Compound, System, Theory, Remark, Result
interstitial chlorine in amorphous InGaZnO4 quenched at 270 K/ps, "at a site where it rests at charge -1 as a chloride ion, with Cl bonded to Zn at 2.47 Å, Zn at 2.52 Å, Ga at 2.53 Å, Fermi level at the conduction band minimum, against ½Cl2", HSE06 (relaxed in HSE06), a learned potential made the glass; not checked against measurements; one site in one model, "E_form, charge state -1 -0.52 eV"
the gas-phase ion-pair formation e⁻ + RuI → Ru⁺ + I⁻ + e⁻, -, ωB97M-V//ωB97X-D3(BJ), "not checked against measurements; includes a large, rough spin-orbit shift; an atom's spin-orbit lowering may be too small", thermochemical threshold Eth(0 K) 6.68 eV